Computed values

- wurtzite ZnS doped with 8.33% Cd on the cation sites, stress-free, one quasi-random Zn44Cd4S48 cell: HSE06 on r2SCAN+rVV10 geometries (remark: this method missed its lab check) calculated band gap (counting any defect levels) 3.3 eV
- a bilayer of SnSSe (S-Sn-Se from the bottom) on ZrS2 in AbC BaC stacking, sites lettered from the bottom, anions in capitals, strained to a common lattice: HSE06 on r2SCAN+rVV10 geometries (remark: not checked against measurements) calculated band gap 1.6 eV
- La,Mo-codoped polar orthorhombic Hf0.5Zr0.5O2 (Pca2₁) with 12.5% La and 6.25% Mo on the cation sites, stress-free, one quasi-random Hf13Zr13La4Mo2O64 cell, lowest unconstrained path found for polarization reversal in 32 formula units: HSE06 on r2SCAN+rVV10 geometries calculated band gap (at the transition state) 3.2 eV
- planar-constrained layered hexagonal phase of Al0.75Sc0.25N with 4.17% of the cations replaced by Hf and 4.17% of the anions by C, stress-free, one quasi-random Al34Sc12Hf2C2N46 cell: HSE06 on r2SCAN+rVV10 geometries (remark: this method missed its lab check) calculated band gap (counting any defect levels) 2.5 eV
- a parallel bilayer of H-WTe2 in AbA BcB stacking, sites lettered from the bottom, anions in capitals: rev-vdW-DF2 (remark: not checked against measurements) calculated band gap 1.1 eV
- Mg-W co-doped wurtzite GaN with 37.5% Mg and 12.5% W on the cation sites, stress-free, one quasi-random Ga24Mg18W6N48 cell, uniform polarization reversal through the layered hexagonal structure: HSE06 on r2SCAN+rVV10 geometries (remark: an electronic state is unsure) calculated band gap (at the transition state) 0.8 eV
- Sr-Zr co-doped wurtzite GaN with 4.17% Sr and 4.17% Zr on the cation sites, stress-free, one quasi-random Ga44Sr2Zr2N48 cell, lowest unconstrained path found for polarization reversal in 48 formula units: HSE06 on r2SCAN+rVV10 geometries calculated band gap (at the transition state) 2.6 eV
- orthorhombic antipolar Hf0.5Zr0.5O2 (space group No. 61, Pbca) containing silicon on 6.25% and cerium on 6.25% of its cation sites, stress-free, one quasi-random Hf14Zr14Si2Ce2O64 cell: LDA (remark: not checked against measurements) calculated band gap (counting any defect levels) 2.0 eV
- a bilayer of MoSSe (Se-Mo-S from the bottom) on MoSSe (S-Mo-Se from the bottom) in AbA BcB stacking, under a vertical pressure of 4 GPa, sites lettered from the bottom, anions in capitals: HSE06 on r2SCAN+rVV10 geometries (remark: not checked against measurements) calculated band gap 1.6 eV
- polar o-Hf0.25Zr0.75O2 with 6.25% of the cations replaced by Ti, stress-free, one quasi-random Zr23Hf7Ti2O64 cell: HSE06 on r2SCAN+rVV10 geometries (remark: not checked against measurements) calculated band gap (counting any defect levels) 4.7 eV
- held-flat layered hexagonal Al0.75Sc0.25N with O on the anion sublattice (6.25% of sites) and compensating vacancies on the cation sublattice (2.08% of sites), clamped to the wurtzite phase's (0001) plane at +2% biaxial strain, one quasi-random Al35Sc12N45O3 cell: r²SCAN (remark: the same calculation in HSE06 missed its lab check) calculated band gap (counting any defect levels) 2.3 eV
- Ca/Nb co-substituted GaN in the layered hexagonal phase, kept flat, with cation-site fractions of 8.33% and 4.17%, respectively, stress-free, one quasi-random Ga42Ca4Nb2N48 cell: LDA (remark: the same calculation in HSE06 missed its lab check) calculated band gap (counting any defect levels) 1.5 eV
- polar Pca2₁ phase of HfO2 with 6.25 cat.% Gd and compensating vacancies on 1.56% of O sites, (001) film at -1% biaxial strain, one quasi-random Hf30Gd2O63 cell, lowest unconstrained path found for polarization reversal in 32 formula units: HSE06 on r2SCAN+rVV10 geometries (remark: 4f levels left out) calculated band gap (at the transition state) 5.2 eV
- Pca2₁ ZrO2, clamped to the polar phase's (101) plane at -3% biaxial strain, in its own lowest orientation: HSE06 on r2SCAN+rVV10 geometries (remark: not checked against measurements) calculated band gap 5.5 eV
- orthorhombic antipolar HfO2 (space group No. 61, Pbca) containing barium on 3.12% and tantalum on 6.25% of its cation sites, stress-free, one quasi-random Hf29Ta2BaO64 cell: r2SCAN+rVV10 (remark: not checked against measurements) calculated band gap (counting any defect levels) 3.8 eV
- parallel heterobilayer of MgBr2 on ZrSe2 with AbC AbC stacking, sites lettered from the bottom, anions in capitals, strained to a common lattice: HSE06 on r2SCAN+rVV10 geometries (remark: not checked against measurements) calculated band gap 1.2 eV
- monoclinic (P21/c) ZrO2 with Sr on 6.25% of the cation sites and W on 6.25% of the cation sites, stress-free, one quasi-random Zr28Sr2W2O64 cell: HSE06 (remark: not checked against measurements) calculated band gap (counting any defect levels) 4.0 eV
- polar orthorhombic (Pca21) HfO2 with Sr on 3.12% of the cation sites and compensating vacancies on 1.56% of the O sites, (001) film at +2% biaxial strain, one quasi-random Hf31SrO63 cell, uniform polarization reversal with oxygen crossing the cation planes, through Pbcm: HSE06 on r2SCAN+rVV10 geometries calculated band gap (at the transition state) 4.7 eV
- a 4-layer stack of GaSe in AbbA BccB CbbC AccA stacking, sites lettered from the bottom, anions in capitals: r2SCAN+rVV10 (remark: not checked against measurements) calculated band gap 1.7 eV
- Mg-W co-doped wurtzite GaN with 25% Mg and 8.33% W on the cation sites, stress-free, one quasi-random Ga32Mg12W4N48 cell, lowest unconstrained path found for polarization reversal in 48 formula units: HSE06 on r2SCAN+rVV10 geometries calculated band gap (at the transition state) 1.2 eV
- a (101) superlattice of rutile TiO2 and GeO2, 2 and 2 cation planes in turn, stress-free, space group P21/c: r2SCAN+rVV10 (remark: not checked against measurements) calculated band gap 2.5 eV
- tetragonal (P42/nmc) Hf0.5Zr0.5O2 with Sc on 12.5% of the cation sites and W on 6.25% of the cation sites, stress-free, one quasi-random Hf13Zr13Sc4W2O64 cell: PBEsol (remark: not checked against measurements; the tetragonal cell is distorted, and is tetragonal only on average) calculated band gap (counting any defect levels) 3.1 eV
- tetragonal (P42/nmc) ZrO2:Sc with Sc at a cation-site fraction of 12.5% and compensating V_O at an O-site fraction of 3.12%, clamped to the polar phase's (001) plane at 0% biaxial strain, in its own lowest orientation, one quasi-random Zr28Sc4O62 cell: HSE06 on r2SCAN+rVV10 geometries (remark: not checked against measurements) calculated band gap (counting any defect levels) 5.7 eV
- polar o-ZrO2 with 12.5% of the cations replaced by Ti, clamped to the polar phase's (001) plane at 0% biaxial strain, in its own lowest orientation, one quasi-random Zr28Ti4O64 cell: HSE06 on r2SCAN+rVV10 geometries (remark: not checked against measurements) calculated band gap (counting any defect levels) 4.6 eV